First-principles data

With harmonic transition-state theory on RPBE//rev-vdW-DF2, we obtain for the reaction cyclo[CH(SiCl3)CHCHCHCH]* → (Cp)* + SiCl3* on Ru/Si-terminated CsCl-type RuSi(110) a decadic logarithm of the forward rate coefficient in s⁻¹ at 200 °C of -10.4, a decadic logarithm of the forward rate coefficient in s⁻¹ at 300 °C of -6.1, a decadic logarithm of the forward rate coefficient in s⁻¹ at 400 °C of -3.1, a log10 of the backward rate constant in site⁻¹ s⁻¹ at 300 °C and unit coverages of -9.3 and a log₁₀ of the surface reaction probability per collision from the gas phase at 300 °C of -26.1.
With r²SCAN, we obtain for Zn substituting for Ni at the Σ5 (310)[001] symmetric tilt grain boundary in CsCl-type NiAl (substituting for Ni 1.2 Å from the boundary plane, one solute atom per 0.78 nm²) (remark: not checked against measurements) a ΔE_seg from a substitutional site in bulk NiAl (negative = attractive) of -0.64 eV.
With r2SCAN-D4//ωB97X-D3(BJ), we obtain for the gas-phase dissociative ionization e⁻ + InBr3(NCMe) → InBr2(NCMe) + Br⁺ + 2 e⁻ (NCMe: acetonitrile) (remark: not checked against measurements) a 0 K thermochemical limit for the reaction of 15.19 eV.
With RPBE, we obtain for diffusion of the Co self-interstitial along the coincidence interface of B20 CoSi(001) with TiN(001) (4:9 heterointerface supercell, azimuthal angle 0°, misfit strain of -2.4% and -2.4% accommodated in TiN) (remark: the same calculation in r2SCAN missed its lab check; an idealized interface; not relaxed in its magnetic state; the interface was relaxed in a higher electronic state) an E_segr vs the same defect in bulk CoSi (<0 = bound) of -4.22 eV.
With DLPNO-CCSD(T)/CBS//B3LYP-D4 plus ωB97M-V/SMD solvation, we obtain for aqueous-phase Si–O bond scission in the SiO2 model cluster SiF3-OSiH3 by H2O with the assistance of F⁻ (extra explicit waters: 3, etchant: 1 M, mechanism: associative, path: alternative to the lowest found) (remark: this method missed its lab check; rough, as a constrained structure stands in for a saddle) a free energy of activation ΔG_act (25 °C, max. rise from reactants or any prior minimum) of 61.2 kJ/mol.
Calculations on a surface N atom (bonded to 4 Al; 2.5 Å below the surface's top heavy atom; one of 12 alike) of (3NH2 + NH3)/AlN(0001) with one adsorbate on each top-layer Al with PBEsol ΔSCF on r2SCAN+rVV10 geometries (remark: its lab check passed, but had no case like this; the slab has an unscreened polarization field; the slab's own field lowers the top's lines by roughly 0.55 eV against the substrate's) yield a binding energy offset of the nitrogen 1s photoemission peak from the substrate's own peak of -0.20 eV.
Calculations on the second intermediate in the aqueous cleavage of the Si-C bond of Si(OH)3-C≡CH (a cluster model of a low-k film, as made or after a plasma) by HF2⁻ (3 further explicit waters, etchant at 1 mol/L, associative path; at this point: with the bond broken and a new group on the center) with B3LYP-D4/C-PCM yield a r(Si–C_leaving) of 3.790 angstrom, a new Si–F bond length of 1.618 angstrom and a ∠(new ligand–central atom–leaving group) of 116 degrees.
With PBE0-D3(BJ)//ωB97X-D3(BJ), we obtain for the Al + OAc dissociation channel of the isolated Al(OAc) molecule (remark: not checked against measurements) a 0 K bond dissociation energy of 5.12 eV.
With r2SCAN+rVV10, we obtain for a Cl atom (bonded to Si and Co of the surface) of reacted MoCl5 (split into Cl3Mo (on Co and Si), Cl (on Co and Si) and Cl (on Si)) on clean CoSi2(111) with the surface stacking sequence Si/Co/Si (adsorbed at a surface density of 0.91 × 10¹⁴ per cm²) (remark: other products may be lower) an adsorbate–substrate bond distance d(Cl–Si) of 2.11 angstrom, an adsorbate–substrate bond distance d(Cl–Co) of 2.50 angstrom and a height above the topmost non-hydrogen atom of the adsorbate-free surface of 1.7 angstrom.
With LC-ωPBE-D3(BJ)/SMD//B3LYP-D4, we obtain for the aqueous cleavage of the Si-Si bond of Si(OSiH3)3-SiH3 (a cluster model of silicon under its native oxide) by HF (3 further explicit waters, etchant at 1 mol/L, associative path) (remark: this method missed its lab check; the change with temperature is unreliable) a decadic logarithm of the Eyring–Polanyi rate per bond in s⁻¹ at 80 °C with etchant at 1 mol dm⁻³ of -5.8.
Calculations on ZrRu2 in P63/mmc (r2SCAN structure) with r2SCAN + SOC + Boltzmann transport with a constant mean free path (remark: not checked against measurements) yield a three-axis average of the transverse orbital MR at a field-mean free path product of 100 T nm of 3.0 %, a three-axis average of the transverse orbital MR at a field-mean free path product of 1000 T nm of 68 %, a longitudinal orbital magnetoresistance Δρ/ρ at Bℓ = 100 T nm, averaged over three axes of 1.4 % and a longitudinal orbital magnetoresistance Δρ/ρ at Bℓ = 1000 T nm, averaged over three axes of 20 %.
With r2SCAN+rVV10, we obtain for polar orthorhombic Hf0.5Zr0.5O2 (space group Pca2_1) with 6.25% of the cations replaced by Ta and 3.12% of the anions replaced by N (stress-free, single Hf15Zr15Ta2O62N2 special quasirandom structure, collective polarization reversal through the Pbcm intermediate with oxygen crossing the cation planes) a cell volume per cation at the saddle point of 32.68 Å^3 and a theoretical band-gap energy (at the transition state) of 3.91 eV.
With scalar-relativistic r2SCAN, we obtain for an isolated neutral C–Pt atom pair (different orbitals for different spins, lowest state found) a number of unpaired electrons (n_α − n_β) at r = 1.1 Å of 0.00, a number of unpaired electrons (n_α − n_β) at r = 1.2 Å of 0.00, a number of unpaired electrons (n_α − n_β) at r = 1.3 Å of 0.00, a number of unpaired electrons (n_α − n_β) at r = 1.4 Å of 0.00 and a number of unpaired electrons (n_α − n_β) at r = 1.5 Å of 0.00.
With optB88-vdW on rev-vdW-DF2 geometries, we obtain for an ordered monolayer of the phosphonic acid C12H11O3P (R-PO(OH)2 → RPO3H* + H*, R = biphenyl-4-yl, H* on a surface anion) on HfO2(-111) (monoclinic, clean surface) (coverage 4.58 molecules nm⁻², 2 per surface cell) (remark: not checked against measurements; a proton has passed between the heads, so the equation gives their average form) a reaction energy per molecule relative to the uncoated surface and gas-phase molecules (negative = favorable) of -3.55 eV.
Calculations on 2H-MoSe2 (P63/mmc) with Nb on 12.5% of the Mo sites (2.0×10²¹ cm⁻³) (bulk layered crystal, periodic array of neutral dopants, at the undoped r2SCAN+rVV10 lattice, no spin-orbit coupling) with r2SCAN on r2SCAN+rVV10 geometries (remark: not checked against measurements; the sampled k-points may miss some valleys) yield an ε_v − ε_F for the undoped host with a jellium background at matched hole concentration of 0.464 eV.
Calculations on gaseous CF2I (name: difluoroiodomethyl radical) with CCSD(T)//ωB97X-D3(BJ) yield an adiabatic ionization energy of 8.07 eV.